Simulation summary

compound	space group	method	result
trigonal Co2Ga2Ge	P-3m1	hybrid DFT (HSE06)	calculated band gap 0.0 eV
trigonal SrGeTeO6	P-31c	DFT (r2SCAN)	shear modulus 56.2 GPa; Young's modulus 144 GPa; Poisson ratio 0.28; density 5.24 g/cm³; hydrostatic bulk modulus 102 GPa; universal anisotropy index 1.2
cubic FeH3	Pm-3m	DFT (r2SCAN)	largest spin moment within a sphere 2.04 μB
C14H16N2NiO6	P21/c	hybrid DFT (HSE06)	calculated band gap 4.2 eV
cubic Fr2LiTmAt6	Fm-3m	r²SCAN+rVV10	distance to the next valence band 0.00 eV
monoclinic SrCa4Pt2	P21/m	DFT (r2SCAN)	states at the Fermi level per eV per atom of its element (Sr 4d) 0.43; states at the Fermi level per eV per atom of its element (Ca 3d) 0.30; states at the Fermi level per eV per atom of its element (Pt 5d) 0.077
monoclinic BaTe3O8	C2/c	DFT (r2SCAN)	field gradient Vzz (Ba) 11.3 ×10²¹ V/m²; field gradient's asymmetry (Ba) 0.16; quadrupole coupling size (Ba) 64.6 MHz; highest NQR line (Ba) 32.4 MHz
tetragonal Ca2PdGa12	P4/mmm	DFT (r2SCAN)	interband ε2 (0.5 eV) 46; interband ε2 (0.75 eV) 44; interband ε2 (1 eV) 36; interband ε2 (1.25 eV) 30; interband ε2 (1.5 eV) 29; interband ε2 (2 eV) 31